DFT results

Compound, System, Functional, Remark, Result
m-phase HfO2(001) on an amorphous SiO2 layer, O atom (bonded to 4 Hf at 2.10 to 2.45 Å; 2.4 Å from the defect's centre; 2.5 Å into the monoclinic HfO2 from the interface) at an O vacancy (charge +1; spin moment 1 μB; 1.5 Å into the monoclinic HfO2 from the interface) in a stack, PBEsol ΔSCF on HSE06 geometries, atoms' shifts narrowly missed their lab check; one small model of the interface, "initial-state contribution to the O 1s core-level shift relative to the average line inside defect-free monoclinic HfO2 0.85 eV; core-hole screening contribution to the O 1s binding energy shift, referenced to the average over interior sites of defect-free m-HfO2 -0.15 eV"
clean AlN(10-10) slab, "O atom (bonded to Mo, and to Al of the surface) of intact adsorbed MoO2Cl2, surface coverage 1.08 nm⁻²", r2SCAN ΔSCF on r2SCAN+rVV10 geometries, "not checked against measurements; partly dissociated, with a bond stretched by over 18%; at best metastable, as a reacted form is lower", ΔBE_initial(O 1s) vs. O bonded to Mo in MoO2Cl2(g) -0.74 eV